Calculated properties

Q: What does hybrid DFT (HSE06) give for tetragonal HIORb2 [P4mm]?
A: The calculated minimum direct band gap is 4.44 eV and the calculated band gap with SOC is 4.41 eV.

Q: What does Boltzmann equation in PET-MAD, on a structure that the potential relaxed and DFT didn't give for CuGa2AsSe2 [I-4m2] (temperature: 300)?
A: The MLIP-BTE ⟨κ_lat⟩ at 300 K is 8.49 W m-1 K-1, the highest principal lattice thermal conductivity at 300 K from the Peierls–Boltzmann equation with a machine-learned force field is 9.58 W m-1 K-1, the smallest eigenvalue of κ_lat (ML potential, phonon BTE, T = 300 K) is 6.30 W m-1 K-1, the lattice thermal conductivity anisotropy ratio κ_max/κ_min at 300 K (BTE, machine-learned potential) is 1.52, the directionally averaged lattice thermal conductivity κL of the isotopically pure crystal at 300 K from the phonon BTE with an ML potential is 8.59 W m-1 K-1 and the mean relative phonon linewidth at 300 K (BTE, machine-learning potential) is 1.61 %.

Task: estimate the DFT (r2SCAN) result for orthorhombic B4FeMnNi2 [Pmm2].
Answer: fully quasi-harmonic mean linear thermal expansivity at T = 300 K computed with r2SCAN 8.4 ppm/K and proportion of the positive part of the thermal expansion coefficient α at 300 K cancelled by phonons with Grüneisen parameter γ < 0, from the r2SCAN functional 0.00 %

Q: What does r2SCAN+rVV10 give for trigonal Ge3S11W4 [P-3]?
A: The cell volume per atom is 20 Å³/atom.

Task: estimate the r2SCAN+rVV10 result for Co3Te8 [R-3].
Answer: mass per unit volume 7.87 g cm⁻³, energy above the convex hull of competing phases 28 meV atom⁻¹, cohesion energy 3.31 eV per atom and DOS(EF) 0.19 per eV per atom

Q: What does DFT (r2SCAN) give for tetragonal B3CuNaSe [I4/mmm]?
A: The calculated E_gap is 0.6 eV.

Q: What does DFT (r2SCAN) give for Mg6B2N [P-6m2] (spin-orbit: if heavy)?
A: The r2SCAN logarithmically averaged phonon energy ħω_log, with the spin-orbit coupling correction if any is 30.4 meV and the electron–phonon coupling constant times mean square phonon energy (r2SCAN, including any spin–orbit correction) is 453 meV².

Q: What does r2SCAN+rVV10 give for orthorhombic S2Ta3 [Aem2]?
A: The ΔEf is -0.9 eV per atom.

Task: estimate the r2SCAN+U result for triclinic CrNiO3 [P-1].
Answer: ΔEf -1.7 eV per atom

Task: estimate the DFT (r2SCAN) result for monoclinic yttrium pyrogermanate [C2/m].
Answer: mass per unit volume 4.66 g cm⁻³, energy above the convex hull of competing phases 23 meV atom⁻¹ and cohesion energy 6.09 eV per atom

Q: What does DFT (r2SCAN) give for Mn3FeNi6 [Cm]?
A: The cell volume per atom is 12 Å³/atom.

Q: What does DFT (r2SCAN) give for wurtzite GaP [P63mc]?
A: The mass per unit volume is 4.13 g cm⁻³, the energy above the convex hull of competing phases is 10 meV atom⁻¹ and the cohesion energy is 3.63 eV per atom.
Measurements on GaP (F-43m) find a density of 4.1 g/cm³. Measurements on GaP (zincblende, F-43m) find a cohesive energy of 3.65 eV per atom.

Q: What does strained cells' levels (r2SCAN, without spin-orbit coupling) give for As2Te3 [P21/c] (temperature: 300, bands: hse06, carriers: holes, doping: 19)?
A: The hole deformation potential Ξh is 1.7 eV.

Task: estimate the DFT (r2SCAN) result for the (10-14) surface plane of rhombohedral C2ScTa [R-3m].
Answer: electron work function 4.2 eV

Q: What does r2SCAN+rVV10 give for Pb6ZrTe8 [Fm-3m]?
A: The ΔEf is -0.6 eV per atom.

Task: estimate the DFT (r2SCAN) result for cubic In4Nb [Im-3m].
Answer: charge-current spin polarization Pj (majority spin positive) 0.00 %, smallest principal value of the plasma frequency tensor 2.76 eV, plasma frequency maximized over polarization directions 2.76 eV, resistivity–mean free path product 34.3 10⁻¹⁶ Ω m², minimum ρλ over the transport axes 34.3 10⁻¹⁶ Ω m² and resistivity–mean free path product along the least favorable axis 34.3 10⁻¹⁶ Ω m²